Calculated properties

We ran HSE06@PBE on Al4PAs2Sb in Pmm2 (+0.5% uniaxial strain along [001]) and found that its theoretical band-gap energy is 1.54 eV.
We ran GW (G0W0@PBEsol) on alpha-NaAlO2 in R-3m (-1.2% biaxial strain in the (0001) plane) and found that its theoretical band-gap energy is 7.53 eV.
When AuBr in F-43m is calculated with PBE+D3, the theoretical band-gap energy is 0.00 eV.
We ran GGA-PBE on Ga3BSb4 in R3m and found that its theoretical band-gap energy is 0.00 eV.
We ran HSE06@PBE on Li2GaAlO4 in C2/m (+3% biaxial strain in the (010) plane) and found that its theoretical band-gap energy is 6.04 eV.
We ran RPBE on Cs2ZrF4I2 in P4/mmm and found that its theoretical band-gap energy is 0.00 eV.
When WPtSe4 in P3m1 is calculated with vdW-DF-C09, the theoretical band-gap energy is 0.00 eV.
We ran HSE06 on SnSi4C5 in I-4m2 and found that its theoretical band-gap energy is 1.93 eV.
When ZrSi2O6 in C222 is calculated with r²SCAN, the theoretical band-gap energy is 5.59 eV.
When zinc-blende GaSb in F-43m is calculated with HSE06, the theoretical band-gap energy is 0.72 eV. In experiments on GaSb (F-43m), the band gap is 0.7 eV (cubic, 300 K).
When Ag6ZnSn in Pmm2 (at 10 GPa) is calculated with PW91, the theoretical band-gap energy is 0.00 eV.
We ran GW (G0W0@PBE) on Hf3SiO8 in C2/m and found that its theoretical band-gap energy is 4.33 eV.
We ran r²SCAN+rVV10 on Pb4SiC3 in P3m1 and found that its theoretical band-gap energy is 0.00 eV.
When ordered In0.75Al0.25Sb in Amm2 is calculated with PBE+D3(BJ), the theoretical band-gap energy is 0.00 eV.
When titanium monofluoride in P6_3/mmc (at 10 GPa) is calculated with GGA-PBE, the theoretical band-gap energy is 0.00 eV.
We ran PBE+SOC on lanthanum nickel borocarbide in I4/mmm and found that its theoretical band-gap energy is 0.00 eV.